{"compound": "In2Ga3AlSb6", "space_group": "Pmm2", "system": "+1.2% biaxial strain in the (100) plane", "method": "PBEsol", "maximum first-shell bond length around indium [Å]": 2.820, "ε_zz (z normal to the (100) plane) [%]": -0.887}
{"compound": "monoclinic PtMoSe4", "space_group": "P2/m, monoclinic", "method": "r2SCAN+rVV10", "calculated energy gap [eV]": 0.00}
{"compound": "K2NaCl3", "space_group": "P-3m1", "system": "-0.75% biaxial strain in the (0001) plane", "method": "PBEsol", "ε_s": 5.5}
{"compound": "Sc7InN8", "space_group": "Cmmm", "method": "PET-MAD-S 1.6 (machine-learned potential)", "formation energy [eV/atom]": -1.94}